Calculated properties

SrCaCu (No. 63) / DFT (r2SCAN) / lightness (L*) 86 / a* -2 / CIE 1976 b* coordinate 13 / CIELAB chroma 13
MgZr₂Pd₉ (No. 123) / DFT (r2SCAN) / modulus of the zirconium nuclear quadrupole coupling e²Qq/h 0.826 MHz / highest Zr NQR frequency 0.248 MHz